{"formula": "a free-standing (-111) film of 6 cation layers cut from monoclinic (P21/c) HfO2", "case": "bare, doped with 1 Al for Hf and 1 interstitial H per 44 Å² cell, dopants in the second cation layer", "xc": "one-shot HSE06 on r²SCAN+rVV10 orbitals and geometries", "remark": "not checked against measurements", "solution energy (taking up corundum and H2O and giving off monoclinic HfO2) [eV per Al]": 0.972}
{"formula": "a free-standing (001) film of 6 cation layers cut from polar orthorhombic (Pca21) ZrO2", "case": "polar axis c, 1×2 cell, with 2 × (OH⁻ added on the positive face and H⁺ added on the negative face), doped with 2 Al for Zr and 1 O vacancy per 53 Å² cell, dopants in the middle layers", "xc": "one-shot HSE06 on r²SCAN+rVV10 orbitals and geometries", "remark": "not checked against measurements; the doped film is only metastable", "solution energy (taking up corundum and giving off monoclinic ZrO2) [eV per Al]": 0.897}